First-principles data

[r²SCAN+rVV10] Ga3Al3TeSe2S3 (space group P31m), -2% biaxial strain in the (0001) plane: calculated band gap = 1.53 eV
[PET-OMat-S (machine-learned potential)] Zr3TiAg2Cu2 (space group I4mm): bulk modulus = 106 GPa